Computed values

atomic phosphorus adsorbed on Si-terminated NbSi₂(101̄2) by r2SCAN+rVV10//rev-vdW-DF2 (remark: the same calculation in rev-vdW-DF2 missed its lab check) -> formation energy (against PH3(g) and H2(g)) -1.45 eV
the reaction CH3CH(CH3)CH2CH(CH3)CH3* → CH3CH(CH3)CH2C(CH3)CH3* + H* on Ru(0001) by harmonic transition-state theory on rev-vdW-DF2 (remark: this method missed its lab check on barriers) -> log10 of the forward rate constant in s⁻¹ (200 °C) 5.1, log10 of the forward rate constant in s⁻¹ (300 °C) 6.4, log10 of the forward rate constant in s⁻¹ (400 °C) 7.3, log10 of the backward rate constant in s⁻¹ (300 °C, per site at unit coverages) 6.5, log10 of the reaction probability per collision from the gas (300 °C) -3.3